According to RPBE//r²SCAN+rVV10, the reaction In* + 3 F* + CO(g) → In vacancy + InF3(CO)(g) at a top In atom (originally bonded to 6 F) on (01-12) surface of InF₃ (periodic surface cell, 1.17 nm² in area) (remark: not checked against measurements) has a ΔE_rxn per atom removed (overall reaction) of 3.03 eV. At the r²SCAN level, a Ga atom (bonded to 4 O; 3.41 Å from the defect) at an O vacancy (charge +2; the missing O was bonded to 1 In, 1 Ga and 1 Zn; nearest metals Zn at 2.0 Å, Ga at 2.3 Å, In at 2.5 Å, Ga at 3.1 Å and Ga at 3.3 Å) in amorphous InGaZnO₄ (a-InGaZnO₄) (remark: such values missed their lab check; a learned potential made the glass) shows a NQCC C_Q for Ga-71 of 17.6 MHz and an EFG tensor asymmetry of 0.42.